## SiC2N6H12F6 (space group C2/m)
r²SCAN+rVV10 results
n-type DOS effective mass: 0.99 m0
effective density of states in the conduction band at 300 K: 2.5e+19 per cm³
energy separation to the next conduction band: 0.32 eV
hole effective mass m_p*: 2.3 m0
hole density-of-states effective mass: 4.6 m0
effective density of states in the valence band at 300 K: 2.5e+20 per cm³

## tetragonal AgBaTeF (space group P4/nmm)
r²SCAN+rVV10 results
n-type DOS effective mass: 0.31 m0
effective density of states in the conduction band at 300 K: 4.4e+18 per cm³
energy separation to the next conduction band: 0.16 eV
hole effective mass m_p*: 0.69 m0
hole density-of-states effective mass: 2.5 m0
effective density of states in the valence band at 300 K: 9.6e+19 per cm³

## triclinic Sr2HF10P (space group P-1)
r2SCAN results
n-type DOS effective mass: 0.62 m0
effective density of states in the conduction band at 300 K: 1.2e+19 per cm³
energy separation to the next conduction band: 1.77 eV
hole effective mass m_p*: 11 m0
hole density-of-states effective mass: 14 m0
effective density of states in the valence band at 300 K: 1.3e+21 per cm³

## skutterudite Co2Ge3Se3
r2SCAN results
n-type DOS effective mass: 5.8 m0
effective density of states in the conduction band at 300 K: 3.5e+20 per cm³
energy separation to the next conduction band: 0.00 eV
hole effective mass m_p*: 0.25 m0
hole density-of-states effective mass: 0.23 m0
effective density of states in the valence band at 300 K: 2.8e+18 per cm³

## trigonal Y2Rb2Te3Se (space group P3m1)
r²SCAN+rVV10 results
n-type DOS effective mass: 1.3 m0
effective density of states in the conduction band at 300 K: 3.9e+19 per cm³
energy separation to the next conduction band: 0.19 eV
hole effective mass m_p*: 0.61 m0
hole density-of-states effective mass: 1.6 m0
effective density of states in the valence band at 300 K: 5.1e+19 per cm³

## Li2In2TeS3 (space group C2)
r²SCAN+rVV10 results
n-type DOS effective mass: 0.30 m0
effective density of states in the conduction band at 300 K: 4.1e+18 per cm³
energy separation to the next conduction band: 1.01 eV
hole effective mass m_p*: 0.92 m0
hole density-of-states effective mass: 1.4 m0
effective density of states in the valence band at 300 K: 4.1e+19 per cm³

## cubic CaFrBr3 (space group Pm-3m)
r²SCAN+rVV10 results
n-type DOS effective mass: 0.32 m0
effective density of states in the conduction band at 300 K: 4.4e+18 per cm³
energy separation to the next conduction band: 0.21 eV
hole effective mass m_p*: 1.9 m0
hole density-of-states effective mass: 7.3 m0
effective density of states in the valence band at 300 K: 4.9e+20 per cm³

## orthorhombic NiAgF3 (space group Pnma)
r²SCAN+U results
n-type DOS effective mass: 0.46 m0
effective density of states in the conduction band at 300 K: 7.9e+18 per cm³
energy difference from the first conduction band to the next with the same spin: 1.61 eV
hole effective mass m_p*: 22 m0
hole density-of-states effective mass: 15 m0
effective density of states in the valence band at 300 K: 1.5e+21 per cm³

## berlinite (AlPO4) (space group P3121)
r2SCAN results
n-type DOS effective mass: 0.51 m0
effective density of states in the conduction band at 300 K: 9.2e+18 per cm³
energy separation to the next conduction band: 1.26 eV
hole effective mass m_p*: 7.4 m0
hole density-of-states effective mass: 13 m0
effective density of states in the valence band at 300 K: 1.2e+21 per cm³

## monoclinic OsKBr6 (space group C2/c)
r²SCAN+rVV10 results
n-type DOS effective mass: 3.2 m0
effective density of states in the conduction band at 300 K: 1.4e+20 per cm³
energy difference from the first conduction band to the next with the same spin: 0.00 eV
hole effective mass m_p*: 6.2 m0
hole density-of-states effective mass: 9.5 m0
effective density of states in the valence band at 300 K: 7.4e+20 per cm³

## cubic ZnMg31O32 (space group Pm-3m)
r2SCAN results
n-type DOS effective mass: 0.38 m0
effective density of states in the conduction band at 300 K: 5.8e+18 per cm³
energy separation to the next conduction band: 2.23 eV
hole effective mass m_p*: 3.9 m0
hole density-of-states effective mass: 7.0 m0
effective density of states in the valence band at 300 K: 4.6e+20 per cm³

## monoclinic ErPmNa2Te4 (space group P2/m)
r²SCAN+rVV10 results
n-type DOS effective mass: 1.0 m0
effective density of states in the conduction band at 300 K: 2.5e+19 per cm³
energy separation to the next conduction band: 0.02 eV
hole effective mass m_p*: 0.54 m0
hole density-of-states effective mass: 0.97 m0
effective density of states in the valence band at 300 K: 2.4e+19 per cm³

## TlAlThS4 (space group P21/m)
r²SCAN+rVV10 results
n-type DOS effective mass: 1.9 m0
effective density of states in the conduction band at 300 K: 6.4e+19 per cm³
energy separation to the next conduction band: 0.19 eV
hole effective mass m_p*: 0.76 m0
hole density-of-states effective mass: 1.6 m0
effective density of states in the valence band at 300 K: 4.9e+19 per cm³

## monoclinic KGeCO7P (space group P21)
r2SCAN results
n-type DOS effective mass: 0.77 m0
effective density of states in the conduction band at 300 K: 1.7e+19 per cm³
energy separation to the next conduction band: 0.84 eV
hole density-of-states effective mass: 35 m0
effective density of states in the valence band at 300 K: 5.2e+21 per cm³
energy separation between the two highest valence bands: 0.00 eV

## Rb2CdZn2Se4 (space group C2/m)
r²SCAN+rVV10 results
n-type DOS effective mass: 0.21 m0
effective density of states in the conduction band at 300 K: 2.4e+18 per cm³
energy separation to the next conduction band: 0.68 eV
hole effective mass m_p*: 0.87 m0
hole density-of-states effective mass: 3.2 m0
effective density of states in the valence band at 300 K: 1.4e+20 per cm³

## tetragonal ZnCaSi2N4 (space group I-4)
r2SCAN results
n-type DOS effective mass: 0.36 m0
effective density of states in the conduction band at 300 K: 5.3e+18 per cm³
energy separation to the next conduction band: 0.75 eV
hole effective mass m_p*: 3.7 m0
hole density-of-states effective mass: 6.4 m0
effective density of states in the valence band at 300 K: 4.1e+20 per cm³

## orthorhombic WBa3N4 (space group Pbca)
r2SCAN results
n-type DOS effective mass: 1.5 m0
effective density of states in the conduction band at 300 K: 4.8e+19 per cm³
energy separation to the next conduction band: 0.00 eV
hole effective mass m_p*: 9.8 m0
hole density-of-states effective mass: 9.1 m0
effective density of states in the valence band at 300 K: 6.9e+20 per cm³

## monoclinic UK3Sb2Se6 (space group C2/m)
r²SCAN+rVV10 results
n-type DOS effective mass: 1.2 m0
effective density of states in the conduction band at 300 K: 3.5e+19 per cm³
energy difference from the first conduction band to the next with the same spin: 0.33 eV
hole effective mass m_p*: 48 m0
hole density-of-states effective mass: 14 m0
effective density of states in the valence band at 300 K: 1.3e+21 per cm³

## hexagonal Cs3SbF8 (space group P63mc)
r2SCAN results
n-type DOS effective mass: 1.2 m0
effective density of states in the conduction band at 300 K: 3.1e+19 per cm³
energy separation to the next conduction band: 0.39 eV
hole effective mass m_p*: 15 m0
hole density-of-states effective mass: 15 m0
effective density of states in the valence band at 300 K: 1.4e+21 per cm³

## B4H10 (space group P21/c)
r²SCAN+rVV10 results
n-type DOS effective mass: 1.2 m0
effective density of states in the conduction band at 300 K: 3.5e+19 per cm³
energy separation to the next conduction band: 0.19 eV
hole effective mass m_p*: 5.1 m0
hole density-of-states effective mass: 6.1 m0
effective density of states in the valence band at 300 K: 3.7e+20 per cm³

## rhombohedral cesium iodate (space group R3m)
r2SCAN results
n-type DOS effective mass: 1.2 m0
effective density of states in the conduction band at 300 K: 3.2e+19 per cm³
energy separation to the next conduction band: 0.00 eV
hole effective mass m_p*: 1.3 m0
hole density-of-states effective mass: 1.2 m0
effective density of states in the valence band at 300 K: 3.4e+19 per cm³

## tetragonal MgCsP (space group P4/nmm)
r²SCAN+rVV10 results
n-type DOS effective mass: 0.56 m0
effective density of states in the conduction band at 300 K: 1e+19 per cm³
energy separation to the next conduction band: 0.63 eV
hole effective mass m_p*: 1.0 m0
hole density-of-states effective mass: 3.0 m0
effective density of states in the valence band at 300 K: 1.3e+20 per cm³

## monoclinic C13H9CoNO5 (space group C2/c)
r²SCAN+rVV10 results
n-type DOS effective mass: 2.5 m0
effective density of states in the conduction band at 300 K: 9.7e+19 per cm³
energy difference from the first conduction band to the next with the same spin: 0.00 eV
separation between the spin-up and spin-down conduction band minima: 0.27 eV
hole effective mass m_p*: 8.1 m0
hole density-of-states effective mass: 5.7 m0

## Mg3ZnO4 (space group P-43m)
r2SCAN results
n-type DOS effective mass: 0.33 m0
effective density of states in the conduction band at 300 K: 4.8e+18 per cm³
energy separation to the next conduction band: 3.15 eV
hole effective mass m_p*: 3.2 m0
hole density-of-states effective mass: 14 m0
effective density of states in the valence band at 300 K: 1.4e+21 per cm³

## triclinic SnZnF4 (space group P-1)
r2SCAN results
n-type DOS effective mass: 0.73 m0
effective density of states in the conduction band at 300 K: 1.6e+19 per cm³
energy separation to the next conduction band: 0.62 eV
hole effective mass m_p*: 1.6 m0
hole density-of-states effective mass: 2.7 m0
effective density of states in the valence band at 300 K: 1.1e+20 per cm³

## CsBeScTe3 (space group Cmcm)
r²SCAN+rVV10 results
n-type DOS effective mass: 1.5 m0
effective density of states in the conduction band at 300 K: 4.7e+19 per cm³
energy separation to the next conduction band: 0.10 eV
hole effective mass m_p*: 0.38 m0
hole density-of-states effective mass: 0.71 m0
effective density of states in the valence band at 300 K: 1.5e+19 per cm³

## monoclinic Sn3P4O14 (space group P21/c)
r2SCAN results
n-type DOS effective mass: 7.2 m0
effective density of states in the conduction band at 300 K: 4.8e+20 per cm³
energy separation to the next conduction band: 0.00 eV
hole effective mass m_p*: 7.2 m0
hole density-of-states effective mass: 7.7 m0
effective density of states in the valence band at 300 K: 5.4e+20 per cm³

## tetragonal Sn5SrBa4O15 (space group P4/mmm)
r2SCAN results
n-type DOS effective mass: 0.21 m0
effective density of states in the conduction band at 300 K: 2.3e+18 per cm³
energy separation to the next conduction band: 0.89 eV
hole effective mass m_p*: 2.6 m0
hole density-of-states effective mass: 3.4 m0
effective density of states in the valence band at 300 K: 1.6e+20 per cm³

## monoclinic PuSr2KO6 (space group P21/c)
r2SCAN results
n-type DOS effective mass: 18 m0
effective density of states in the conduction band at 300 K: 1.9e+21 per cm³
energy difference from the first conduction band to the next with the same spin: 0.00 eV
separation between the spin-up and spin-down conduction band minima: 0.14 eV
hole effective mass m_p*: 4.0 m0
hole density-of-states effective mass: 2.1 m0

## orthorhombic iodine bromide (space group Cmcm)
r²SCAN+rVV10 results
n-type DOS effective mass: 3.2 m0
effective density of states in the conduction band at 300 K: 1.4e+20 per cm³
energy separation to the next conduction band: 0.00 eV
hole effective mass m_p*: 1.3 m0
hole density-of-states effective mass: 5.3 m0
effective density of states in the valence band at 300 K: 3e+20 per cm³

## orthorhombic Pd3NiO6 (space group Cmmm)
r²SCAN+U results
n-type DOS effective mass: 0.67 m0
effective density of states in the conduction band at 300 K: 1.4e+19 per cm³
energy difference from the first conduction band to the next with the same spin: 0.34 eV
hole effective mass m_p*: 1.4 m0
hole density-of-states effective mass: 6.3 m0
effective density of states in the valence band at 300 K: 3.9e+20 per cm³

## trigonal PtLiIO6 (space group P-31c)
r2SCAN results
n-type DOS effective mass: 5.6 m0
effective density of states in the conduction band at 300 K: 3.4e+20 per cm³
energy separation to the next conduction band: 0.06 eV
hole effective mass m_p*: 3.3 m0
hole density-of-states effective mass: 13 m0
effective density of states in the valence band at 300 K: 1.1e+21 per cm³